First-principles data

formula & system & functional & remark & result \\
\hline
reaction [Cu(H₂O)₆]²⁺ + C₅H₈NO₂⁻ ⇌ [Cu(C₅H₈NO₂)(H₂O)₄]⁺ + 2 H₂O in aqueous solution & ligand, in any protonation state: L-prolinate & PBE0-D3(BJ)/SMD//B3LYP-D4 with no outer waters & the same calculation in ωB97M-V/SMD missed its lab check; the method's mean absolute error on like measurements is 10.0 log units & log stability constant (log₁₀ K) at 25 °C 19.8 \\
the aqueous equilibrium [Al(H2O)6]³⁺ + C2H4NO2⁻ ⇌ [Al(C2H4NO2)(H2O)4]²⁺ + 2 H2O & ligand, in any protonation state: glycinate & r2SCAN-D4/SMD//B3LYP-D4 with 12 explicit outer waters & the same calculation in ωB97M-V/SMD missed its lab check; the method's mean absolute error on like measurements is 2.9 log units & log stability constant (log₁₀ K) at 25 °C 7.5 \\
binding of C₆H₄O₂²⁻ to [Sc(C₆H₄O₂)(H₂O)₄]⁺ in water to give [Sc(C₆H₄O₂)₂(H₂O)₂]⁻ and 2 H₂O & ligand, in any protonation state: catecholate & ωB97M-V/SMD//B3LYP-D4 with 12 explicit outer waters & this method missed its lab check; the method's mean absolute error on like measurements is 2.5 log units & log stability constant (log₁₀ K) at 25 °C 15.7; standard molar Gibbs energy of reaction at 25 °C -89.9 kJ mol⁻¹ \\
the aqueous equilibrium [Pd(C2H8N2)(H2O)2]²⁺ + C2H8N2 ⇌ [Pd(C2H8N2)2]²⁺ + 2 H2O & ligand, in any protonation state: ethylenediamine & DLPNO-CCSD(T)/CBS//B3LYP-D4 plus ωB97M-V/SMD solvation with no outer waters & the same calculation in ωB97M-V/SMD missed its lab check; the method's mean absolute error on like measurements is 9.5 log units & log stability constant (log₁₀ K) at 25 °C 27.0 \\
displacement of 4 H₂O from [Zn(H₂O)₆]²⁺(aq) by C₆H₁₈N₄(aq) to form [Zn(C₆H₁₈N₄)(H₂O)₂]²⁺(aq) & ligand, in any protonation state: triethylenetetramine & ωB97M-V/C-PCM//B3LYP-D4 with no outer waters & the same calculation in ωB97M-V/SMD missed its lab check & log stability constant (log₁₀ K) at 25 °C 29.3 \\
H₂PO₂⁻ binding to [Ce(H₂O)₈]³⁺ in water (giving [Ce(H₂PO₂)(H₂O)₇]²⁺ + H₂O) & ligand, in any protonation state: hypophosphite & PBE0-D3(BJ)/SMD//B3LYP-D4 with 12 explicit outer waters & the same calculation in ωB97M-V/SMD missed its lab check; the method's mean absolute error on like measurements is 3.3 log units & log stability constant (log₁₀ K) at 25 °C 4.1 \\
aqueous complexation reaction [Ce(H₂O)₈]³⁺ + C₂O₄²⁻ = [Ce(C₂O₄)(H₂O)₇]⁺ + H₂O & ligand, in any protonation state: oxalate & r2SCAN-D4/SMD//B3LYP-D4 with 12 explicit outer waters & the same calculation in ωB97M-V/SMD missed its lab check; the method's mean absolute error on like measurements is 2.9 log units; Ce's f orbital was held fixed, which can move it by several kJ/mol & log stability constant (log₁₀ K) at 25 °C 8.3 \\
the aqueous equilibrium [Sn(C2O4)(H2O)2] + C2O4²⁻ ⇌ [Sn(C2O4)2]²⁻ + 2 H2O & ligand, in any protonation state: oxalate & PBE0-D3(BJ)/SMD//B3LYP-D4 with 12 explicit outer waters & the same calculation in ωB97M-V/SMD missed its lab check; the method's mean absolute error on like measurements is 3.3 log units & log stability constant (log₁₀ K) at 25 °C 7.9 \\
binding of C₂O₄²⁻ to [Bi(C₂O₄)(H₂O)₆]⁺ in water to give [Bi(C₂O₄)₂(H₂O)₃]⁻ and 3 H₂O & ligand, in any protonation state: oxalate & LC-ωPBE-D3(BJ)/SMD//B3LYP-D4 with no outer waters & the same calculation in ωB97M-V/SMD missed its lab check; the method's mean absolute error on like measurements is 10.4 log units & log stability constant (log₁₀ K) at 25 °C 16.6 \\
[Au(H₂O)₂]⁺ + Br⁻ ⇌ [AuBr(H₂O)] + H₂O in water & - & PBE0-D3(BJ)/SMD//B3LYP-D4 with no outer waters & the same calculation in ωB97M-V/SMD missed its lab check; the method's mean absolute error on like measurements is 10.0 log units & log stability constant (log₁₀ K) at 25 °C 20.0 \\
displacement of 2 H₂O from [Mn(C₂H₇NO)(H₂O)₄]²⁺(aq) by C₂H₇NO(aq) to form [Mn(C₂H₇NO)₂(H₂O)₂]²⁺(aq) & ligand, in any protonation state: ethanolamine & LC-ωPBE-D3(BJ)/SMD//B3LYP-D4 with no outer waters & the same calculation in ωB97M-V/SMD missed its lab check; the method's mean absolute error on like measurements is 10.4 log units & log stability constant (log₁₀ K) at 25 °C 5.5 \\
ligand exchange in water (C₁₀H₈N₂ + [Ga(H₂O)₆]³⁺ ⇌ [Ga(C₁₀H₈N₂)(H₂O)₄]³⁺ + 2 H₂O) & ligand, in any protonation state: 2,2′-bipyridine & ωB97M-V/SMD//B3LYP-D4 with 12 explicit outer waters & this method missed its lab check; the method's mean absolute error on like measurements is 2.5 log units & log stability constant (log₁₀ K) at 25 °C 8.1; standard molar Gibbs energy of reaction at 25 °C -46.5 kJ mol⁻¹ \\
binding of C₃H₂O₄²⁻ to [Cr(C₃H₂O₄)(H₂O)₄]⁺ in water to give [Cr(C₃H₂O₄)₂(H₂O)₂]⁻ and 2 H₂O & ligand, in any protonation state: malonate & LC-ωPBE-D3(BJ)/SMD//B3LYP-D4 with no outer waters & the same calculation in ωB97M-V/SMD missed its lab check; the method's mean absolute error on like measurements is 10.4 log units & log stability constant (log₁₀ K) at 25 °C 20.8 \\
the aqueous equilibrium [Pd(C2H3N3)(H2O)3]²⁺ + C2H3N3 ⇌ [Pd(C2H3N3)2(H2O)2]²⁺ + H2O & ligand, in any protonation state: 1,2,4-triazole & r2SCAN-D4/SMD//B3LYP-D4 with no outer waters & the same calculation in ωB97M-V/SMD missed its lab check; the method's mean absolute error on like measurements is 10.1 log units & log stability constant (log₁₀ K) at 25 °C 9.0 \\
reaction [Cd(C₃H₄N₂)(H₂O)₅]²⁺ + C₃H₄N₂ ⇌ [Cd(C₃H₄N₂)₂(H₂O)₄]²⁺ + H₂O in aqueous solution & ligand, in any protonation state: pyrazole & ωB97M-V/SMD//B3LYP-D4 with no outer waters & this method missed its lab check; the method's mean absolute error on like measurements is 9.3 log units & log stability constant (log₁₀ K) at 25 °C 1.7; standard molar Gibbs energy of reaction at 25 °C -9.7 kJ mol⁻¹ \\
reaction [Cu(H₂O)₆]²⁺ + C₆H₁₂NO₄⁻ ⇌ [Cu(C₆H₁₂NO₄)(H₂O)₂]⁺ + 4 H₂O in aqueous solution & ligand, in any protonation state: bicinate & ωB97M-V/SMD//B3LYP-D4 with 12 explicit outer waters & this method missed its lab check; the method's mean absolute error on like measurements is 2.5 log units & log stability constant (log₁₀ K) at 25 °C 14.3; standard molar Gibbs energy of reaction at 25 °C -81.4 kJ mol⁻¹ \\
C₃H₆NO₂⁻ binding to [In(H₂O)₆]³⁺ in water (giving [In(C₃H₇NO₂)(OH)(H₂O)₄]²⁺ + H₂O) & ligand, in any protonation state: L-alaninate & LC-ωPBE-D3(BJ)/SMD//B3LYP-D4 with no outer waters & the same calculation in ωB97M-V/SMD missed its lab check; the method's mean absolute error on like measurements is 10.4 log units & log stability constant (log₁₀ K) at 25 °C 18.7 \\
[Co(C₃H₄N₂)(H₂O)₅]^3+ + C₃H₄N₂ <=> [Co(C₃H₄N₂)₂(H₂O)₄]^3+ + H₂O (aqueous) & ligand, in any protonation state: pyrazole & ωB97M-V/SMD//B3LYP-D4 with 12 explicit outer waters & this method missed its lab check; the method's mean absolute error on like measurements is 2.5 log units & log stability constant (log₁₀ K) at 25 °C 6.4; standard molar Gibbs energy of reaction at 25 °C -36.7 kJ mol⁻¹ \\
reaction [Pd(C₃H₄N₂)(H₂O)₃]²⁺ + C₃H₄N₂ ⇌ [Pd(C₃H₄N₂)₂(H₂O)₂]²⁺ + H₂O in aqueous solution & ligand, in any protonation state: pyrazole & ωB97M-V/SMD//B3LYP-D4 with no outer waters & this method missed its lab check; the method's mean absolute error on like measurements is 9.3 log units & log stability constant (log₁₀ K) at 25 °C 8.9; standard molar Gibbs energy of reaction at 25 °C -51.1 kJ mol⁻¹ \\
the aqueous equilibrium [Fe(CN)(H2O)5]²⁺ + CN⁻ ⇌ [Fe(CN)2(H2O)4]⁺ + H2O & ligand, in any protonation state: cyanide & LC-ωPBE-D3(BJ)/SMD//B3LYP-D4 with no outer waters & the same calculation in ωB97M-V/SMD missed its lab check; the method's mean absolute error on like measurements is 10.4 log units & log stability constant (log₁₀ K) at 25 °C 16.2 \\
ligand exchange in water (C₆H₁₈N₄ + [Fe(H₂O)₆]³⁺ ⇌ [Fe(C₆H₁₉N₄)(OH)(H₂O)₂]³⁺ + 3 H₂O) & ligand, in any protonation state: triethylenetetramine & ωB97M-V/C-PCM//B3LYP-D4 with no outer waters & the same calculation in ωB97M-V/SMD missed its lab check & log stability constant (log₁₀ K) at 25 °C 44.1 \\
H₂PO₄⁻ binding to [Ce(H₂PO₄)(H₂O)₈]³⁺ in water (giving [Ce(H₂PO₄)₂(H₂O)₇]²⁺ + H₂O) & ligand, in any protonation state: phosphate & r2SCAN-D4/SMD//B3LYP-D4 with 12 explicit outer waters & the same calculation in ωB97M-V/SMD missed its lab check; the method's mean absolute error on like measurements is 2.9 log units & log stability constant (log₁₀ K) at 25 °C 6.9 \\
aqueous-phase conversion of [Mo(H₂O)₆]³⁺ to [Mo(C₄H₄O₆)(H₂O)₃]⁺ by uptake of C₄H₄O₆²⁻ and loss of 3 H₂O & ligand, in any protonation state: L-tartrate & PBE0-D3(BJ)/SMD//B3LYP-D4 with 12 explicit outer waters & the same calculation in ωB97M-V/SMD missed its lab check; the method's mean absolute error on like measurements is 3.3 log units & log stability constant (log₁₀ K) at 25 °C 11.1 \\
displacement of 2 H₂O from [Pt(C₂H₇NO)(H₂O)₂]²⁺(aq) by C₂H₇NO(aq) to form [Pt(C₂H₇NO)₂]²⁺(aq) & ligand, in any protonation state: ethanolamine & r2SCAN-D4/SMD//B3LYP-D4 with 12 explicit outer waters & the same calculation in ωB97M-V/SMD missed its lab check; the method's mean absolute error on like measurements is 2.9 log units & log stability constant (log₁₀ K) at 25 °C 10.4 \\